Relaxed structures from a DFT study of Ga on Si's site near the interface of SiO2 on the polar faces of Al0.25Ga0.75N

They can include metastable forms and reference structures, such as a clean host or a free molecule. Learned potentials proposed many of the starting structures, and made any amorphous part.

A periodic cell (Al20Ga60H6N75O73Si32, net moment 1 μB), relaxed in r2SCAN:
266
Lattice="11.4786 0 0 -0.4415 11.4701 0 0.8757 -0.6175 24.9292" pbc="T T T"
N 8.57 7.209 0.473
N 9.498 4.14 0.677
N 0.26 6.419 0.749
N 4.656 11.093 0.734
N 1.95 0.31 0.826
N 1.114 3.327 0.849
N 6.343 4.934 0.784
N 3.38 5.681 0.772
N 5.505 7.922 0.848
N 2.446 8.754 0.751
N 10.858 9.54 0.83
N 10.44 1.069 0.893
N 7.303 1.898 0.853
N 7.809 10.294 0.864
N 4.211 2.666 0.976
Ga 10.396 7.692 1.246
Ga 8.152 5.412 1.284
Al 1.18 9.961 1.347
Ga 6.842 0.092 1.41
Ga 3.764 0.832 1.411
Al 0.672 1.574 1.426
Ga 9.108 2.368 1.388
Ga 11.254 4.669 1.35
Ga 2.009 7.025 1.375
Ga 7.27 8.488 1.388
Ga 4.16 9.274 1.356
Al 9.547 10.799 1.42
Ga 5.99 3.177 1.48
Ga 2.856 3.938 1.468
Al 5.087 6.185 1.455
N 10.347 7.703 3.23
N 6.844 0.086 3.346
N 0.69 1.612 3.301
N 9.048 2.386 3.336
N 11.242 4.664 3.298
N 8.115 5.439 3.26
N 5.07 6.196 3.346
N 7.241 8.469 3.326
N 1.154 9.971 3.273
N 9.504 10.768 3.302
N 3.771 0.847 3.354
N 5.98 3.198 3.403
N 2.873 3.973 3.394
N 2.039 6.969 3.361
N 4.197 9.226 3.358
Ga 1.993 0.306 3.928
Ga 10.39 1.097 3.928
Ga 9.468 4.186 3.936
Al 6.392 4.961 3.947
Ga 0.229 6.455 3.912
Ga 8.597 7.209 3.933
Al 5.497 7.973 3.932
Al 2.449 8.741 3.93
Ga 10.842 9.485 3.894
Ga 7.283 1.874 3.983
Ga 4.194 2.646 3.978
Ga 1.091 3.4 3.959
Al 3.326 5.72 3.971
Ga 7.731 10.266 3.953
Ga 4.64 11.017 3.979
N 6.39 4.958 5.841
N 5.479 8.008 5.837
N 10.822 9.5 5.842
N 1.985 0.334 5.866
N 10.373 1.099 5.869
N 7.25 1.834 5.92
N 4.176 2.643 5.916
N 1.046 3.426 5.894
N 9.5 4.198 5.885
N 3.293 5.736 5.865
N 0.234 6.434 5.886
N 8.585 7.23 5.882
N 2.455 8.727 5.862
N 7.679 10.303 5.908
N 4.656 11.009 5.936
Al 6.822 0.084 6.512
Ga 3.749 0.835 6.51
Ga 0.663 1.613 6.503
Ga 9.04 2.386 6.474
Ga 5.957 3.178 6.516
Ga 2.829 3.942 6.485
Al 11.237 4.681 6.478
Ga 8.141 5.447 6.543
Ga 5.072 6.229 6.538
Al 1.979 6.968 6.45
Ga 10.361 7.731 6.493
Ga 7.237 8.495 6.529
Al 4.197 9.245 6.479
Ga 1.105 10.02 6.485
Ga 9.487 10.772 6.476
N 6.807 0.105 8.407
N 0.688 1.574 8.446
N 9.024 2.379 8.395
N 2.846 3.909 8.419
N 11.226 4.657 8.364
N 1.97 6.949 8.352
N 10.325 7.765 8.438
N 4.226 9.226 8.392
N 1.108 10.091 8.449
N 9.487 10.764 8.412
N 3.71 0.881 8.462
N 5.909 3.223 8.468
N 8.081 5.435 8.496
N 5.107 6.237 8.528
N 7.184 8.474 8.492
Ga 2.424 8.753 8.927
Ga 10.351 1.098 9.003
Ga 7.253 1.907 9.041
Al 4.156 2.671 8.959
Ga 9.461 4.158 9.047
Ga 0.16 6.453 8.969
Ga 7.706 10.277 9.021
Ga 4.601 11.038 9.041
Al 1.994 0.364 9.078
Ga 1.069 3.385 9.072
Ga 3.317 5.676 9.052
Ga 8.564 7.233 9.127
Ga 10.825 9.531 9.104
Al 6.361 4.947 9.161
Al 5.467 8.002 9.169
N 4.112 2.729 10.79
N 10.33 1.119 10.907
N 0.188 6.483 10.896
N 2.396 8.681 10.855
N 7.729 10.288 10.937
N 2.015 0.39 11.027
N 7.284 1.916 10.99
N 1.018 3.309 11.021
N 9.462 4.103 10.96
N 3.237 5.719 11.036
N 4.557 11.023 11.031
N 6.337 4.936 11.125
N 8.575 7.238 11.066
N 10.862 9.575 11.103
Al 1.911 6.953 11.189
N 5.377 8.078 11.158
Ga 6.822 0.111 11.517
Ga 3.828 1.003 11.518
Al 0.577 1.536 11.6
Al 9.046 2.368 11.579
Ga 5.847 3.083 11.585
Ga 11.225 4.675 11.562
Al 3.972 9.331 11.65
Ga 1.213 10.043 11.608
Ga 9.467 10.827 11.555
Ga 2.781 3.893 11.669
Ga 8.183 5.407 11.678
Ga 7.252 8.532 11.69
Ga 4.996 6.223 11.827
Ga 10.367 7.737 11.77
O 5.083 1.988 13.03
O 2.61 9.741 13.089
O 11.718 0.955 13.219
H 2.834 3.8 13.187
O 6.941 -0.08 13.286
O 9.309 2.13 13.273
O 11.357 5.17 13.3
H 10.565 7.862 13.284
O 8.656 5.26 13.407
O 7.554 8.898 13.458
O 4.947 6.132 13.662
O 9.085 11.035 13.766
Si 10.293 1.079 13.987
Si 7.502 10.394 14.031
Si 10.045 5.263 14.218
Si 5.182 2.309 14.632
O 3.204 7.746 14.717
Si 2.907 9.323 14.678
O 6.322 3.481 14.776
O 4.287 10.128 14.86
Si 4.083 6.4 14.997
O 3.692 2.711 15.121
O 10.114 4.025 15.247
O 2.954 5.242 15.222
O 10.025 6.58 15.203
O 5.642 1.064 15.533
O 10.598 1.472 15.524
O 6.861 10.437 15.527
O 1.115 3.251 15.669
O 1.716 9.628 15.733
Si 2.653 3.754 15.789
Si 5.335 10.951 15.778
O 7.671 5.622 15.912
Si 11.032 2.974 16.022
Si 7.058 4.106 16.088
Si 8.856 6.706 16.295
O 4.96 6.586 16.39
O 8.486 8.292 16.498
O 10.689 9.787 16.53
O 8.088 3.042 16.741
Si 0.725 9.428 17.024
O 5.866 4.276 17.182
Si 9.282 9.467 17.297
O 4.833 10.631 17.265
O 2.958 3.776 17.356
O 10.589 3.1 17.588
O 0.699 7.899 17.627
O 8.391 10.793 17.605
Si 5.488 5.756 17.719
O 9.363 6.243 17.766
Si 9.029 3.003 18.075
O 1.198 10.481 18.183
O 6.813 6.279 18.559
Si 2.961 4.642 18.697
Si 5.223 -0.266 18.764
O 1.639 5.58 18.768
O 4.268 5.605 18.767
O 9.725 8.989 18.788
Si 8.303 0.123 18.935
O 4.297 1.073 18.874
O 8.859 1.626 18.879
Si 8.346 5.802 18.946
Si 1.183 7.122 18.99
O 6.72 0.184 19.122
O 8.523 4.193 19.068
O 2.497 7.96 19.385
Si 1.489 -0.436 19.717
O 4.276 9.964 19.665
O 3.061 3.471 19.804
O 1.944 1.104 19.894
Si 3.362 1.889 19.933
Si 9.754 9.897 20.14
O 11.514 7.044 20.17
O 8.427 10.798 20.234
O 10.986 10.929 20.163
O 8.859 6.484 20.32
Si 3.123 9.069 20.377
O 1.926 10.119 20.718
Si 10.138 7.204 21.013
O 4.171 1.849 21.334
O 9.848 8.774 21.278
O 3.657 8.258 21.626
O 5.831 -0.122 22.15
Si 5.067 1.238 22.481
O 10.148 6.639 22.573
O 6.286 2.164 23.111
O 1.585 0.331 23.335
O 8.923 3.954 23.304
O 5.442 4.227 23.284
O 11.534 4.431 23.291
O 7.513 6.063 23.343
O 1.954 7.299 23.318
Si 3.401 8.131 23.257
O 10.511 1.914 23.351
O 2.776 4.449 23.476
O 4.441 6.564 23.47
O 5.199 8.746 23.47
O 2.862 9.722 23.539
O 8.329 8.284 23.566
O 10.18 10.251 23.574
O 7.569 10.8 23.605
O 4.077 0.829 23.719
Ga 1.357 5.625 23.714
Si 8.984 6.77 23.684
Ga 5.782 10.449 23.694
Si 10.377 3.449 23.783
Ga 7.202 4.15 23.758
Ga 11.353 0.428 23.851
Si 4.182 5.008 23.925
Ga 6.177 7.275 23.863
Si 2.895 -0.277 23.984
Si 8.725 9.807 24.028
H 11.738 8.959 24.733
H 8.154 1.242 24.759
H 2.062 2.781 24.757
H 5.104 2.06 24.89

A periodic cell (Al20Ga60H6N75O73Si32, charge +1), relaxed in HSE06:
266
Lattice="11.4786 0 0 -0.4415 11.4701 0 0.8757 -0.6175 24.9292" pbc="T T T"
H 4.181 2.735 0.01
N 8.609 7.247 0.481
N 4.671 11.076 0.647
N 9.431 4.168 0.673
N 6.301 4.998 0.745
N 3.344 5.571 0.678
N 0.236 6.417 0.685
N 5.465 7.952 0.729
N 2.44 8.708 0.781
N 1.904 0.336 0.898
N 7.269 1.937 0.861
N 1.082 3.341 0.881
N 10.82 9.552 0.885
N 7.822 10.343 0.884
N 10.402 1.126 0.969
N 4.193 2.626 1.015
Ga 11.2 4.672 1.337
Ga 8.125 5.462 1.292
Ga 10.389 7.703 1.277
Ga 7.257 8.523 1.328
Ga 6.834 0.118 1.391
Ga 3.783 0.792 1.389
Ga 9.053 2.405 1.434
Al 5.026 6.221 1.388
Ga 1.982 6.877 1.36
Ga 4.243 9.318 1.363
Al 1.103 10.009 1.364
Al 0.627 1.607 1.502
Ga 5.968 3.215 1.456
Ga 2.832 3.885 1.52
Al 9.533 10.841 1.477
N 8.09 5.458 3.249
N 10.344 7.699 3.24
N 6.826 0.099 3.332
N 3.767 0.835 3.338
N 11.22 4.672 3.284
N 5.038 6.213 3.29
N 2.03 6.955 3.316
N 7.218 8.479 3.278
N 4.183 9.227 3.324
N 1.165 9.947 3.254
N 9.499 10.777 3.341
N 0.677 1.616 3.353
N 9.024 2.405 3.367
N 5.962 3.222 3.38
N 2.853 3.97 3.417
Ga 1.997 0.304 3.932
Ga 9.444 4.205 3.948
Al 6.366 4.979 3.932
Ga 0.214 6.449 3.925
Ga 8.573 7.227 3.924
Al 5.489 7.974 3.914
Al 2.448 8.724 3.935
Ga 10.834 9.482 3.905
Ga 7.708 10.273 3.945
Ga 10.366 1.111 3.958
Ga 7.255 1.888 3.984
Ga 4.19 2.639 3.975
Ga 1.065 3.412 3.984
Al 3.32 5.718 3.972
Ga 4.635 11.023 3.983
N 6.375 4.965 5.822
N 5.472 8.007 5.811
N 2.452 8.717 5.847
N 10.821 9.499 5.839
N 1.982 0.326 5.86
N 10.361 1.104 5.885
N 7.234 1.84 5.914
N 4.168 2.638 5.906
N 1.035 3.43 5.903
N 9.488 4.209 5.885
N 3.287 5.736 5.854
N 0.231 6.433 5.88
N 8.574 7.239 5.866
N 7.668 10.303 5.894
N 4.647 11.003 5.927
Al 6.816 0.086 6.509
Ga 3.744 0.833 6.511
Ga 0.656 1.609 6.505
Ga 9.025 2.391 6.478
Ga 5.945 3.184 6.515
Ga 2.825 3.94 6.486
Al 11.226 4.682 6.488
Ga 8.125 5.456 6.537
Ga 5.065 6.234 6.536
Al 1.975 6.961 6.456
Ga 10.351 7.731 6.491
Ga 7.226 8.5 6.525
Al 4.195 9.24 6.475
Ga 1.102 10.016 6.487
Ga 9.477 10.771 6.474
N 1.97 6.943 8.348
N 6.806 0.103 8.397
N 0.687 1.569 8.44
N 9.018 2.378 8.39
N 2.847 3.906 8.412
N 11.222 4.654 8.363
N 10.32 7.76 8.428
N 4.224 9.22 8.379
N 1.107 10.083 8.439
N 9.483 10.758 8.403
N 3.71 0.877 8.455
N 5.905 3.223 8.46
N 8.075 5.434 8.484
N 5.104 6.235 8.515
N 7.18 8.473 8.479
Ga 2.424 8.747 8.919
Ga 10.347 1.093 8.995
Ga 7.249 1.904 9.039
Al 4.155 2.668 8.96
Ga 9.454 4.156 9.042
Ga 0.156 6.449 8.963
Ga 7.702 10.275 9.018
Ga 4.603 11.032 9.033
Al 1.992 0.359 9.068
Ga 1.069 3.379 9.068
Ga 3.32 5.67 9.051
Ga 8.557 7.229 9.123
Ga 10.819 9.527 9.099
Al 6.36 4.945 9.161
Al 5.466 7.997 9.165
N 4.118 2.72 10.791
N 2.396 8.673 10.838
N 10.331 1.11 10.893
N 9.465 4.1 10.948
N 0.192 6.477 10.882
N 7.733 10.285 10.929
N 2.021 0.377 11.014
N 7.288 1.91 10.981
N 1.022 3.301 11.011
N 3.241 5.714 11.027
N 4.562 11.014 11.014
N 6.342 4.929 11.119
N 8.574 7.231 11.057
N 5.381 8.069 11.145
N 10.864 9.571 11.091
Al 1.913 6.944 11.172
Ga 6.825 0.105 11.512
Ga 3.831 0.989 11.49
Al 0.578 1.527 11.579
Al 9.053 2.363 11.565
Ga 5.854 3.077 11.586
Ga 11.227 4.667 11.552
Al 3.978 9.319 11.637
Ga 1.217 10.032 11.577
Ga 9.47 10.824 11.558
Ga 2.783 3.886 11.665
Ga 8.19 5.401 11.679
Ga 7.255 8.531 11.681
Ga 5.001 6.216 11.822
Ga 10.369 7.73 11.757
O 5.114 2.005 13.036
O 2.697 9.687 13.07
O 11.726 0.93 13.188
H 2.841 3.798 13.189
O 6.93 -0.1 13.279
O 9.335 2.133 13.256
O 11.377 5.168 13.282
H 10.572 7.853 13.274
O 8.688 5.245 13.4
O 7.563 8.901 13.444
O 4.968 6.114 13.655
O 9.084 11.043 13.736
Si 10.311 1.078 13.965
Si 7.506 10.392 14.019
Si 10.074 5.253 14.211
Si 5.22 2.296 14.641
Si 2.95 9.291 14.667
O 6.37 3.448 14.81
O 3.273 7.726 14.763
O 4.287 10.128 14.936
Si 4.146 6.377 15.014
O 3.734 2.702 15.133
O 10.172 4.021 15.245
O 10.047 6.572 15.189
O 3.018 5.227 15.264
O 5.663 1.047 15.545
O 10.644 1.469 15.495
O 6.886 10.433 15.523
O 1.691 9.584 15.64
O 1.17 3.242 15.692
Si 2.706 3.739 15.817
Si 5.366 10.943 15.811
O 7.723 5.574 15.928
Si 11.083 2.962 16.014
Si 7.117 4.061 16.116
Si 8.893 6.672 16.295
O 5.051 6.55 16.391
O 8.483 8.244 16.511
O 10.686 9.711 16.512
O 8.152 3.005 16.769
Si 0.743 9.401 16.953
O 5.942 4.244 17.222
Si 9.285 9.418 17.297
O 4.918 10.637 17.325
O 3.02 3.746 17.387
O 10.651 3.068 17.583
O 0.819 7.908 17.629
O 8.415 10.753 17.63
Si 5.59 5.739 17.723
O 9.439 6.213 17.752
O 1.224 10.511 18.049
Si 9.103 2.973 18.092
O 6.91 6.255 18.572
Si 3.073 4.637 18.708
Si 5.304 -0.244 18.811
O 1.769 5.595 18.775
O 4.37 5.606 18.776
O 9.745 8.935 18.779
O 4.362 1.075 18.921
O 8.944 1.594 18.897
Si 8.445 5.781 18.95
Si 8.367 0.101 18.963
Si 1.291 7.124 18.982
O 8.619 4.172 19.085
O 6.789 0.201 19.191
Si 1.464 -0.349 19.538
O 2.585 7.978 19.452
O 1.898 1.199 19.666
O 3.204 3.486 19.843
O 4.366 10.001 19.765
Si 3.349 1.879 19.903
O 10.983 10.966 20.013
O 11.619 7.017 20.14
Si 9.809 9.87 20.104
O 8.976 6.48 20.311
O 8.469 10.742 20.252
Si 3.109 9.19 20.357
O 1.921 10.264 20.58
Si 10.26 7.196 20.993
O 10.034 8.779 21.253
O 3.926 1.626 21.391
O 3.421 8.533 21.803
O 10.285 6.612 22.55
O 6.227 0.846 22.691
Si 4.799 1.542 22.701
O 5.856 8.946 22.931
O 1.358 7.289 23.047
Si 2.556 8.316 23.123
O 2.831 4.819 23.22
O 8.806 3.952 23.267
O 11.509 4.269 23.285
O 5.52 5.477 23.32
O 7.72 6.328 23.288
O 10.274 1.893 23.389
O 4.816 3.049 23.448
O 1.573 0.808 23.547
O 8.675 8.439 23.547
Ga 6.016 10.646 23.526
O 8.253 -0.482 23.634
Ga 1.216 5.573 23.643
O 4.084 0.448 23.691
Si 9.178 6.93 23.673
Ga 6.161 7.393 23.701
O 2.014 9.743 23.668
O 10.386 10.33 23.681
Si 10.241 3.435 23.78
Si 4.248 4.585 23.838
Ga 7.232 4.616 23.767
Ga 11.309 0.575 23.927
Si 2.676 -0.188 24.084
Si 8.89 9.928 24.059
O 3.645 7.833 24.306
H 8.177 1.271 24.767
H 1.984 2.672 24.79
H 11.646 9.034 24.797

A periodic cell (Al20Ga60H6N75O73Si32, net moment 1 μB), relaxed in HSE06:
266
Lattice="11.4786 0 0 -0.4415 11.4701 0 0.8757 -0.6175 24.9292" pbc="T T T"
N 8.507 7.189 0.488
N 2.276 8.784 0.605
N 4.591 10.991 0.553
N 9.382 4.112 0.664
N 6.227 4.903 0.74
N 0.138 6.407 0.712
N 5.392 7.885 0.693
N 7.198 1.871 0.844
N 1.013 3.346 0.845
N 3.246 5.711 0.753
N 1.866 0.365 0.884
N 10.362 1.076 0.932
N 10.747 9.528 0.861
N 7.751 10.276 0.852
N 4.117 2.667 0.963
Ga 8.029 5.391 1.234
Ga 4.074 9.221 1.249
Ga 6.757 0.047 1.331
Ga 3.724 0.811 1.305
Ga 11.132 4.658 1.331
Ga 10.288 7.685 1.254
Ga 7.163 8.462 1.302
Al 1.044 10.02 1.309
Ga 8.998 2.348 1.387
Ga 2.761 3.939 1.429
Al 4.993 6.165 1.389
Ga 1.87 7.015 1.355
Al 9.465 10.802 1.436
Al 0.582 1.606 1.457
Ga 5.9 3.165 1.469
N 8.021 5.424 3.225
N 10.259 7.69 3.228
N 1.076 9.958 3.235
N 6.747 0.061 3.282
N 3.713 0.823 3.28
N 0.609 1.615 3.321
N 8.955 2.372 3.332
N 11.149 4.659 3.28
N 4.981 6.186 3.29
N 1.942 6.975 3.314
N 7.136 8.451 3.257
N 4.094 9.197 3.252
N 9.419 10.759 3.309
N 5.897 3.184 3.39
N 2.788 3.969 3.361
Ga 1.934 0.3 3.878
Ga 10.303 1.091 3.915
Ga 7.189 1.846 3.949
Ga 4.111 2.628 3.93
Ga 1.01 3.407 3.942
Ga 9.371 4.178 3.911
Al 6.304 4.949 3.912
Al 3.242 5.715 3.927
Ga 0.134 6.444 3.897
Ga 8.493 7.195 3.89
Al 5.405 7.956 3.875
Al 2.363 8.734 3.899
Ga 10.761 9.473 3.87
Ga 7.633 10.243 3.902
Ga 4.555 10.991 3.92
N 1.921 0.317 5.826
N 6.31 4.946 5.809
N 3.218 5.724 5.825
N 8.501 7.219 5.843
N 5.398 7.995 5.785
N 2.385 8.711 5.823
N 10.75 9.486 5.815
N 10.297 1.087 5.851
N 7.171 1.814 5.887
N 4.099 2.623 5.875
N 0.977 3.42 5.873
N 9.422 4.188 5.86
N 0.162 6.422 5.864
N 7.599 10.283 5.861
N 4.579 10.984 5.886
Ga 8.961 2.373 6.443
Al 1.909 6.952 6.423
Al 4.126 9.226 6.445
Ga 1.034 10.004 6.443
Ga 9.406 10.757 6.435
Al 6.748 0.063 6.472
Ga 3.683 0.819 6.472
Ga 0.592 1.599 6.457
Ga 5.88 3.162 6.479
Ga 2.764 3.928 6.454
Al 11.161 4.666 6.451
Ga 8.062 5.436 6.51
Ga 4.997 6.218 6.502
Ga 10.278 7.716 6.455
Ga 7.156 8.482 6.49
N 11.164 4.639 8.335
N 1.915 6.932 8.327
N 6.744 0.086 8.368
N 3.653 0.861 8.434
N 0.623 1.558 8.399
N 8.958 2.365 8.362
N 5.848 3.206 8.437
N 2.795 3.891 8.392
N 10.253 7.743 8.399
N 4.161 9.204 8.358
N 1.042 10.062 8.407
N 9.414 10.747 8.371
N 8.019 5.419 8.463
N 5.047 6.22 8.496
N 7.116 8.459 8.455
Al 4.104 2.656 8.939
Ga 0.097 6.437 8.926
Ga 2.364 8.734 8.9
Al 1.922 0.34 9.003
Ga 10.284 1.08 8.956
Ga 7.192 1.888 9.013
Ga 1.015 3.367 9.028
Ga 9.397 4.142 9.016
Ga 3.264 5.657 9.03
Ga 7.638 10.26 8.993
Ga 4.551 11.009 9.002
Al 6.308 4.929 9.136
Ga 8.492 7.215 9.099
Al 5.408 7.983 9.146
Ga 10.746 9.511 9.052
N 4.077 2.691 10.787
N 0.136 6.468 10.845
N 2.338 8.665 10.84
N 10.279 1.098 10.859
N 9.419 4.089 10.93
N 7.671 10.277 10.909
N 1.945 0.35 10.95
N 7.246 1.896 10.955
N 0.98 3.287 10.974
N 3.192 5.698 11.02
N 8.514 7.225 11.038
N 10.79 9.556 11.049
N 4.515 10.994 10.997
N 6.307 4.916 11.098
N 5.329 8.061 11.133
Al 1.857 6.926 11.159
Ga 3.743 0.94 11.368
Ga 6.774 0.103 11.511
Al 0.524 1.519 11.528
Al 9.008 2.35 11.541
Ga 11.186 4.655 11.516
Ga 1.133 10.014 11.499
Ga 9.409 10.818 11.527
Ga 5.822 3.069 11.591
Ga 2.735 3.864 11.658
Ga 8.154 5.394 11.674
Ga 10.31 7.715 11.722
Ga 7.202 8.529 11.679
Al 3.925 9.304 11.659
Ga 4.968 6.204 11.799
O 11.713 0.924 13.142
O 5.191 2.108 13.085
O 2.748 9.658 13.11
O 9.326 2.134 13.231
H 2.789 3.753 13.182
O 11.412 5.167 13.238
H 10.534 7.846 13.237
O 6.93 -0.082 13.277
O 8.733 5.3 13.383
O 7.53 8.918 13.442
O 5.014 6.105 13.63
O 9.081 11.047 13.72
Si 10.311 1.083 13.938
Si 7.499 10.41 14.027
Si 10.124 5.268 14.188
Si 5.304 2.372 14.679
Si 3.058 9.325 14.713
O 6.455 3.525 14.849
O 3.417 7.771 14.799
Si 4.23 6.388 15.008
O 4.36 10.221 14.951
O 3.822 2.773 15.198
O 10.224 4.019 15.203
O 3.058 5.277 15.238
O 10.156 6.568 15.192
O 10.687 1.481 15.458
O 5.748 1.121 15.59
O 6.934 10.487 15.552
O 1.232 3.257 15.661
Si 2.752 3.8 15.827
O 1.879 9.591 15.794
Si 5.419 11.014 15.868
Si 11.145 2.97 15.979
O 7.843 5.611 15.969
Si 7.218 4.102 16.151
Si 9.029 6.699 16.325
O 5.162 6.531 16.368
O 8.684 8.29 16.531
O 10.936 9.702 16.668
O 8.246 3.022 16.769
Si 0.992 9.442 17.152
O 6.059 4.265 17.276
O 3.007 3.881 17.4
Si 9.492 9.429 17.367
O 4.953 10.683 17.373
O 10.737 3.082 17.553
O 8.619 10.772 17.645
Si 5.694 5.771 17.732
O 9.562 6.247 17.788
O 1.12 7.996 17.918
Si 9.196 2.994 18.089
O 1.463 10.58 18.224
O 7.017 6.302 18.568
Si 3.179 4.689 18.762
O 4.468 5.677 18.772
Si 5.428 -0.323 18.916
O 9.029 1.621 18.897
O 9.885 8.943 18.865
Si 8.524 0.103 18.972
O 1.899 5.641 19.002
Si 8.542 5.808 18.968
O 4.513 1.001 19.139
O 8.716 4.197 19.075
O 6.947 0.099 19.179
Si 1.456 7.165 19.29
Si 1.699 -0.325 19.739
O 3.394 3.503 19.824
O 4.529 9.863 19.811
O 2.061 1.242 19.87
O 2.687 7.928 20.007
Si 3.53 1.917 20.061
Si 9.966 9.876 20.192
O 11.219 10.881 20.182
O 9.032 6.486 20.348
O 11.67 7.008 20.309
O 8.674 10.82 20.279
Si 3.342 9.224 20.712
O 2.201 10.367 20.799
Si 10.281 7.191 21.099
O 10.04 8.771 21.345
O 4.132 1.894 21.55
O 5.889 -0.043 22.116
O 3.777 8.779 22.225
Si 5.135 1.271 22.618
O 10.255 6.601 22.645
O 6.044 8.619 22.765
O 1.605 7.261 23.219
O 8.774 3.834 23.295
O 11.441 4.259 23.268
O 5.482 4.962 23.288
O 7.642 6.047 23.28
O 10.317 1.82 23.375
O 6.095 2.334 23.359
O 2.713 4.563 23.392
O 1.572 0.665 23.453
O 8.484 8.308 23.537
Ga 5.921 10.381 23.498
O 4.118 6.868 23.612
Si 2.897 8.161 23.586
O 7.679 10.839 23.586
Ga 7.02 3.968 23.693
Ga 1.151 5.548 23.669
Si 9.019 6.778 23.68
Ga 6.088 6.968 23.675
O 10.275 10.246 23.651
O 4.137 0.577 23.764
Si 10.219 3.362 23.769
O 2.177 9.69 23.754
Ga 11.321 0.465 23.889
Si 4.03 5.236 23.921
Si 2.753 -0.208 24.049
Si 8.795 9.809 24.025
H 8.067 1.248 24.751
H 1.93 2.729 24.751
H 11.606 8.984 24.768
H 5.106 2.122 24.879
